Simulation summary

At the r²SCAN level, tetragonal CsHg4P2As (P4/mmm) shows a volume of 27.5 Å³/atom. At the HSE12 level, orthorhombic MgCdZn4Se2Te4 (C222) shows a volume of 28.5 Å³/atom.